orthorhombic Na2PdClBr3 (Amm2, No. 38) by vdW-DF3-opt1 → ΔE_f -1.3 eV per atom
tetragonal RhPt2Sn (P4/mmm, No. 123) by RPA@r2SCAN → ΔE_f -0.4 eV per atom
tetragonal Ti3MoSi2 (P4/mmm, No. 123) by mBEEF → ΔE_f -0.4 eV per atom
LaIrPt (Imma) by BLYP (remark: doubtful: it includes the strain energy of another functional's geometry) → ΔE_f -0.9 eV per atom
tetragonal TaWRu3Co3 (P4mm, No. 99) by SevenNet-0 (machine-learned potential) → ΔE_f -0.1 eV per atom
LaNi2Si (Pmmn) by vdW-DF-cx (remark: doubtful: it includes the strain energy of another functional's geometry) → ΔE_f -0.7 eV per atom
hexagonal LiCu6In (P-6m2, No. 187) by GGA-PBEsol → ΔE_f 0.0 eV per atom
RbZnSb (P63/mmc) by r²SCAN → ΔE_f -0.5 eV per atom
monoclinic ZnH4O2Br2 (C2/m, No. 12) by GGA-PBEsol → ΔE_f -1.0 eV per atom; vs observed: ZnH4O2Br2 (Immm): formation enthalpy -923.9 kJ/mol, or -1.064 eV/atom (298 K)
rhombohedral BeHg3SeTe3 (R3m, No. 160) by revTPSS (remark: doubtful: it includes the strain energy of another functional's geometry) → ΔE_f -0.1 eV per atom
rhombohedral Pb3CdSe3Te (R3m, No. 160) by GGA-PBEsol → ΔE_f -0.5 eV per atom
Cr10MnCu (C2/m) by GGA-PBEsol → ΔE_f 0.1 eV per atom